Computed values

Calculations on the (100) surface of BaAg8 (Cmcm) with r²SCAN yield a surface energy per unit area of 0.79 J/m².
With r²SCAN+U+rVV10, we obtain for the Rb2MnZr3O2F12(010) surface (Imm2) a surface energy per unit area of 0.58 J/m².
With r²SCAN+rVV10, we obtain for the Tl2PdAs4Se6S2(130) surface (Cm) a surface energy per unit area of 0.32 J/m².
With r²SCAN, we obtain for the (110) surface of VF2 (vanadium(II) fluoride) (Pbcn) a surface energy per unit area of 0.77 J/m².
Calculations on the VMn2Fe(100) surface (Fm-3m) with r²SCAN yield a surface energy per unit area of 1.88 J/m².
With r²SCAN, we obtain for the CsCl-type HfPt(110) surface a surface energy per unit area of 1.47 J/m².
Calculations on the CsKSb(10-14) surface (R-3m) with r²SCAN yield a surface energy per unit area of 0.27 J/m².
Calculations on the Ca2Ge3O8(22-1) surface (C2/m) with r²SCAN yield a surface energy per unit area of 0.92 J/m².